Computed values

triclinic CaBO3 (P1)
functional: HSE06
calculated E_g: 5.92 eV

rhombohedral strontium nickel copper silicide SrNiCuSi (R3m), lattice fixed to that of SrNiCuGa
functional: PBEsol
calculated E_g: 0.00 eV